DFT results

Formula  Symmetry  System  Functional  Remark  Vertical transition energy for radiative hole capture, initial charge state 0 [eV]
monoclinic HfO2  P21/c  Zr on Hf's site next to interstitial H, net spin 0 μB at charge +1 and 1 μB at charge 0  HSE06 hybrid DFT  one charge is never the lowest (negative U); the host also self-traps holes; such energies were too low in their lab check  4.18